[WC] Li3In(110) surface [Fm-3m], 9.4 Å film: work function φ = 3.64 eV
[PBE+D3(BJ)] NbS2 [R-3m], sheet, 2 layers: work function φ = 5.35 eV
[DFT-PBE] LiAg2Cd(110) surface [Fm-3m], 4.7 Å film: work function φ = 3.79 eV
[DFT (r2SCAN)] RuPdGeSi [P21], (100) surface, 9.6 Å film: work function φ = 4.39 eV
[DFT (r2SCAN)] TiMoSi2, (100)-oriented slab, about 8 Å thick (on the ordered crystal's own axes): work function φ = 4.32 eV
[DFT-PBEsol] PdNiBi2(11-20) surface [P-3m1], 6.3 Å film: work function φ = 4.46 eV
[BLYP] Cu5Zn(10-10) surface [P-3m1], 6.6 Å film: work function φ = 4.07 eV
[PBE+D3(BJ)] beta-SbO2(001) surface, 9.1 Å film: work function φ = 5.08 eV